Simulation summary

1. orthorhombic AuSn3As2 (Immm): r2SCAN Fermi-level density of states g(E_F) in the presence of SOC 0.42 per eV per atom
2. tetragonal LaY2In2 (P4/mbm): r2SCAN total magnetic moment per atom 0.00 Bohr magnetons per atom
3. tetragonal Rh5Ir2Zn (I4/mmm): r2SCAN plasma energy ħω_p 5.29 eV, rms Fermi velocity ⟨v_F²⟩^(1/2) 3.73 ×10⁵ m/s, ρλ 7.18 ×10⁻¹⁶ Ω m², minimum plasma energy ħω_p 4.61 eV, Drude plasma energy (maximum over directions) 5.60 eV, ρ × λ (best axis) 6.51 ×10⁻¹⁶ Ω m²
4. trigonal LaMnSbO6 (P312): r2SCAN+U elastic tensor component C11 272 GPa, elastic tensor component C12 128 GPa, elastic tensor component C13 99.2 GPa, elastic tensor component C33 189 GPa, elastic tensor component C44 59.9 GPa, elastic tensor component C15 25.3 GPa
5. monoclinic NaTiVS4 (Cm): r2SCAN elastic tensor component C11 57.5 GPa, elastic tensor component C12 16.3 GPa, elastic tensor component C13 20.8 GPa, elastic tensor component C22 125 GPa, elastic tensor component C23 22.8 GPa, elastic tensor component C33 113 GPa
6. K3P11 (Pbcn): r2SCAN+rVV10 shifted to the HSE06 gap theoretical blueshift of the absorption onset from the bandgap 0.21 eV, lowest photon energy with direct absorption coefficient α_dir ≥ 10 μm⁻¹ 3.36 eV, α_dir(589 nm) 0.00 per μm, ideal solar conversion efficiency of a 0.5 micron thick PV cell without phonon-assisted absorption 7.3 %
7. tetragonal GdPuMn2As2O2 (P4mm): r2SCAN V/N 17.7 Å³ per atom
8. rhombohedral LaMg2Pd2Ga2 (R-3m): r2SCAN imaginary dielectric function ε_2 (interband only) at 3 eV 10, imaginary dielectric function ε_2 (interband only) at 5 eV 6.6
9. monoclinic Gd3Pd2 (P2_1/c): r2SCAN maximum integrated spin magnetization within an atomic sphere 7.20 μB, energy by which the best altermagnetic configuration is favored over the best non-altermagnetic one -21 meV per magnetic atom
10. tetragonal TiPd4Zn2Sn (P4/mmm): r2SCAN number of electrons in occupied 3d states per Ti atom 2.7, occupied Ti 3d band centre relative to E_F -2.41 eV, number of electrons in occupied 4d states per Pd atom 9.4, occupied Pd 4d band centre relative to E_F -3.64 eV, number of electrons in occupied 3d states per Zn atom 10, occupied Zn 3d band centre relative to E_F -7.52 eV
11. cubic Sr2MgTaO6 (Fm-3m): r2SCAN average Sr Bader charge 1.64 e, average Mg Bader charge 1.76 e, average Ta Bader charge 2.98 e, average O Bader charge -1.34 e
12. cubic ScAgAuGa (F-43m), 197Au Mössbauer effect: r2SCAN quadrupolar splitting for Au 0.00 mm/s